Calculated properties

HSE06 run on HfSnSeS3, sheet, +2% uniaxial strain along a shortest lattice vector finished: calculated smallest valence-to-conduction band gap at the same k-point = 0.859 eV
SevenNet-0 (machine-learned potential) run on Pt₃Ni₃GeSi₅ [Pm] (remark: without LO-TO splitting) finished: highest phonon wavenumber at q = 0 (without LO–TO splitting) = 353 1/cm
PET-MAD-S 1.6 (machine-learned potential) run on SnS₂, free-standing 2D crystal, biaxial in-plane strain ε = +4.5% (remark: without LO-TO splitting) finished: highest phonon wavenumber at q = 0 (without LO–TO splitting) = 338 1/cm
PBE run on FeNiB₂ [Pmn2₁], biaxially strained by +1.2% in the (001) plane finished: distance from iron to the furthest atom in its first coordination sphere = 2.123 Å, ε⊥ (normal to the (001) plane) = -0.952 %
LAK run on ordered In₀.₇₅Al₀.₂₅Sb [Pm] (remark: doubtful: the gap is so narrow that the bands may be inverted) finished: reciprocal of the direction-averaged inverse hole effective mass = 0.056 m₀
LDA run on In₆AlAs₇ [I-4m2], cell parameters taken from In₆AlP₇ finished: average nearest-neighbor distance = 2.491 Å, mean As-site bond distance (CN = 4) = 2.501 Å
PBE run on FePt2Ni [P4/mmm], +1% uniaxial strain along [001] finished: N(E) within ~0.2 eV of EF = 0.768 states/eV per atom, average Fermi velocity = 3.746 10⁵ m/s, spin polarization near EF = -53.36 %, largest on-site spin moment = 3.122 Bohr magnetons
MACE-MPA-0 (machine-learned potential) run on Ge₅Sn₇ [P3m1] finished: lowest optical-branch frequency at the BZ center (negative for an imaginary mode) = 18.74 1/cm